Computed values

HSE06 run on cubic In3Sb5O12 in I-43m finished: computed E_g (direct) = 3.55 eV
r²SCAN run on rhombohedral Pb2TeS in R-3m finished: bulk modulus B_0 = 49 GPa